Simulation summary

1. Co3BGe (I4/mcm): DFT-PBE unit-cell edge length a 5.243 Å, lattice constant c 7.822 Å